Crystal, Symmetry, Case, Method, Remark, Result, experimental value
Sc2Sn3N4, "P-3m1, trigonal", -, DFT-r2SCAN, -, reflectance at 589 nm 23.50 %; refractive index at 589 nm 2.426; extinction coefficient at 589 nm 0.974; refractive index at 193 nm 1.730; extinction coefficient at 193 nm 2.078, -
AgIn, P6/mmm, -, DFT-r2SCAN, -, reflectance at 589 nm 78.25 %; refractive index at 589 nm 1.738; extinction coefficient at 589 nm 4.947; refractive index at 193 nm 0.706; extinction coefficient at 193 nm 1.398, -
Al6N2P3As, P3m1, at 2 GPa, DFT-PBEsol, -, reflectance at 589 nm 26.93 %; refractive index at 589 nm 3.152; extinction coefficient at 589 nm 0.126; refractive index at 193 nm 1.781; extinction coefficient at 193 nm 2.542, -
CuPdCo2O4, P2/m, -, DFT-PBEsol, -, reflectance at 589 nm 45.20 %; extinction coefficient at 589 nm 2.390; refractive index at 193 nm 1.508, -
TiAsS4, P2/m, -, DFT-r2SCAN, -, reflectance at 589 nm 27.48 %; refractive index at 589 nm 2.576; extinction coefficient at 589 nm 1.192; refractive index at 193 nm 1.600; extinction coefficient at 193 nm 2.768, -
V4Mo3Rh, P4/mmm, -, DFT-r2SCAN, -, reflectance at 589 nm 63.23 %; refractive index at 193 nm 0.809, -
Ga3Al3N5P, Pmm2, -0.5% uniaxial strain along [010], r2SCAN-L, -, reflectance at 589 nm 18.84 %; refractive index at 589 nm 2.531; extinction coefficient at 589 nm 0.079; refractive index at 193 nm 2.550; extinction coefficient at 193 nm 1.914, -
AgAuIn2Te4, I-42m, -, DFT-r2SCAN, -, reflectance at 589 nm 28.61 %; refractive index at 589 nm 3.010; extinction coefficient at 589 nm 0.887; refractive index at 193 nm 1.300; extinction coefficient at 193 nm 2.151, -
Ag2ZnSnSTe3, "Cm, monoclinic", -, DFT (LDA), -, reflectance at 589 nm 29.54 %; refractive index at 589 nm 3.159; extinction coefficient at 589 nm 0.796; refractive index at 193 nm 1.446; extinction coefficient at 193 nm 2.084, -
Lu2Mo2C3, "C2/m, monoclinic", under biaxial strain of +1.5% in the (001) plane, DFT-PBEsol, -, reflectance at 589 nm 48.66 %; refractive index at 589 nm 3.325; extinction coefficient at 589 nm 2.683; refractive index at 193 nm 2.036; extinction coefficient at 193 nm 2.154, -
In (indium metal), "I4/mmm, tetragonal", +2% axial strain in the [001] direction, TM, -, reflectance at 589 nm 91.32 %; refractive index at 589 nm 0.931; extinction coefficient at 589 nm 6.258; refractive index at 193 nm 0.088; extinction coefficient at 193 nm 1.796, unstrained In (I4/mmm): refractive index 1.39 (at 700 nm)
TaP (tantalum monophosphide), "Cmcm, orthorhombic", "under biaxial strain of +2% in the (001) plane, other dimensions fixed", DFT-r2SCAN, -, reflectance at 589 nm 47.88 %; refractive index at 589 nm 3.486; extinction coefficient at 589 nm 2.575; refractive index at 193 nm 2.235; extinction coefficient at 193 nm 2.440, -
In3B3As4Sb2, "P3m1, trigonal", -, DFT-r2SCAN, -, reflectance at 589 nm 35.24 %; refractive index at 589 nm 3.683; extinction coefficient at 589 nm 0.904; refractive index at 193 nm 1.186; extinction coefficient at 193 nm 2.623, -
Cr2C (dichromium carbide), "I4/mcm, tetragonal", in the Cr2B lattice, DFT-PBEsol, -, reflectance at 589 nm 62.61 %; refractive index at 589 nm 3.369; extinction coefficient at 589 nm 4.118; refractive index at 193 nm 1.909; extinction coefficient at 193 nm 3.083, -
FeAg2Cu3Sn6, "P3m1, trigonal", -, DFT-PBEsol, -, reflectance at 589 nm 73.76 %; refractive index at 589 nm 2.321; extinction coefficient at 589 nm 4.936; refractive index at 193 nm 0.801; extinction coefficient at 193 nm 1.991, -
Pb3ZnSe4, "P-43m, cubic", -, DFT-PBEsol, -, reflectance at 589 nm 33.61 %; refractive index at 589 nm 3.238; extinction coefficient at 589 nm 1.244; refractive index at 193 nm 1.128; extinction coefficient at 193 nm 1.858, -
NbIrCoAl, P42/mmc, -, DFT-PBEsol, -, reflectance at 589 nm 52.36 %; refractive index at 589 nm 4.512; extinction coefficient at 589 nm 2.739; refractive index at 193 nm 1.700; extinction coefficient at 193 nm 2.292, -
TaCu, "R-3m, rhombohedral", -, DFT-PBEsol, -, reflectance at 589 nm 68.31 %; refractive index at 589 nm 2.729; extinction coefficient at 589 nm 4.532; refractive index at 193 nm 1.225; extinction coefficient at 193 nm 2.121; lowest optical phonon at the zone centre (negative if imaginary) 100.8 cm⁻¹, -
IrNi3SiGe, P-6m2, -, DFT-PBEsol, -, reflectance at 589 nm 51.09 %; refractive index at 589 nm 2.675; extinction coefficient at 589 nm 2.893; refractive index at 193 nm 2.158; extinction coefficient at 193 nm 2.250, -
Cr7Sn, "Pm-3, cubic", -, DFT-r2SCAN, -, reflectance at 589 nm 64.67 %; refractive index at 589 nm 3.364; refractive index at 193 nm 1.078; extinction coefficient at 193 nm 2.391, -
VSn2TaTe7Se, Pm, at 4 GPa, r2SCAN-L, -, reflectance at 589 nm 46.53 %; refractive index at 589 nm 2.897; extinction coefficient at 589 nm 2.547; refractive index at 193 nm 1.275; extinction coefficient at 193 nm 2.182, -
GaInSbAs, "Pmm2, orthorhombic", -, v2-sregTM, -, reflectance at 589 nm 39.95 %; refractive index at 589 nm 3.922; extinction coefficient at 589 nm 1.379; refractive index at 193 nm 0.837; extinction coefficient at 193 nm 2.239, -
Sn3GeTe4, P2/c, -1.5% uniaxial strain along [001], DFT-PBEsol, -, reflectance at 589 nm 76.95 %; refractive index at 589 nm 2.751; extinction coefficient at 589 nm 5.803; refractive index at 193 nm 1.418; extinction coefficient at 193 nm 2.098, -
Cs2Zn2BiP, "P-6m2, hexagonal", -, DFT (LDA), -, reflectance at 589 nm 36.28 %; refractive index at 589 nm 3.438; extinction coefficient at 589 nm 1.373; refractive index at 193 nm 1.164; extinction coefficient at 193 nm 1.554, -
Cs2GeClBr3, "Immm, orthorhombic", -, DFT-HSE06, doubtful, reflectance at 589 nm 16.73 %; extinction coefficient at 589 nm 0.009, -
In2AlP3, "C2/m, monoclinic", "under biaxial strain of +2.25% in the (001) plane, other dimensions fixed", DFT-r2SCAN, -, reflectance at 589 nm 51.90 %; refractive index at 589 nm 3.992; extinction coefficient at 589 nm 2.878; refractive index at 193 nm 1.078; extinction coefficient at 193 nm 2.409, -
MnIn12, "Im-3, cubic", at 2 GPa, DFT-r2SCAN, -, reflectance at 589 nm 84.96 %; refractive index at 589 nm 1.604; extinction coefficient at 589 nm 5.992; refractive index at 193 nm 0.220; extinction coefficient at 193 nm 1.920, -
Hf4Si2AsS, "P-6m2, hexagonal", -, DFT-r2SCAN, -, reflectance at 589 nm 52.16 %; refractive index at 193 nm 1.851; extinction coefficient at 193 nm 2.433, -
RePd6Au2, "C2/m, monoclinic", under biaxial strain of +1% in the (010) plane, AM05, -, reflectance at 589 nm 68.67 %; refractive index at 589 nm 2.824; extinction coefficient at 589 nm 4.630; refractive index at 193 nm 1.163; extinction coefficient at 193 nm 1.579, -
Fe5Al3, "Cmmm, orthorhombic", +1.5% axial strain in the [001] direction, DFT-r2SCAN, doubtful: it relaxed to a cell whose proportions differ from the given one's by over 8%, reflectance at 589 nm 50.23 %; refractive index at 589 nm 2.970; extinction coefficient at 589 nm 2.848; refractive index at 193 nm 1.859; extinction coefficient at 193 nm 2.029, -
ZrRuSi, "P-62m, hexagonal", +2.4% [1-100]/[0001] shear strain, DFT-r2SCAN, -, reflectance at 589 nm 53.98 %; refractive index at 589 nm 4.277; extinction coefficient at 589 nm 3.054; refractive index at 193 nm 1.771; extinction coefficient at 193 nm 1.801, -
InNbS3, "P2_1/m, monoclinic", in the AuNbS3 lattice, rev-vdW-DF2, -, reflectance at 589 nm 36.33 %; refractive index at 589 nm 2.947; extinction coefficient at 589 nm 1.713; refractive index at 193 nm 1.401; extinction coefficient at 193 nm 2.051, -